First-principles data

Q: What does r2SCAN+rVV10 give for the reaction C2H5S2* → C2H5S* + S* at a full inhibitor layer of 1,2-ethanedithiol (bound by ethanedithiol → C2H5S2* + ½ H2; 3.4 per nm²) on bare W(110) slab (slab cell with a surface area of 1.48 nm²)?
A: The Bader charge of the reacting C atom at the transition state is -0.17 e.

Q: What does r2SCAN+rVV10 give for the reaction Ru(tmm)(CO)3 → Ru(tmm)(CO)2* + CO* (Ru(tmm)(CO)3 = tricarbonyl(trimethylenemethane)ruthenium) at a full inhibitor layer of (dimethylamino)dimethyl(octyl)silane (bound by SiMe2(nOct)(NMe2) → SiC12H28N* + ½ H2; 1.9 per nm²) on bare Ru(0001) slab (slab cell with a surface area of 1.57 nm²)?
A: The Bader charge of the reacting C atom at the transition state is 0.60 e.